## Sn3S4Se2 in C2/m, sheet, 2 layers
DFT-PBE results
calculated bandgap: 0.87 eV

## chalcopyrite CuGaSe2 in I-42d, (110) surface, 7.9 Å film
DFT (r2SCAN) results
calculated bandgap: 1.40 eV
measured: bulk CuGaSe2 (chalcopyrite, I-42d): band gap 1.66 eV

## LaYAl₆ in P6̄m2, (112̄0) surface plane, 9.6 Å thick layer
DFT (r2SCAN) results
calculated bandgap: 0.00 eV

## YAl5N6 in C2/m
DFT-PBE results
calculated bandgap: 1.85 eV

## VAlBi in P3₁12
TPSS results
calculated bandgap: 0.00 eV

## Pd2Ni3, (100) film, about 7 Å thick ({211} on the underlying cubic axes), with In for the outermost Pd
DFT-PBEsol results
calculated bandgap: 0.00 eV

## PdAl₂, slab cut parallel to the (111) plane, ca. 14 Å thick, outermost aluminum exchanged for cadmium
DFT-PBE results
calculated bandgap: 0.00 eV

## Bi₄Se₄IBr₃ in Pm
hybrid DFT (HSE06) results
calculated bandgap: 2.16 eV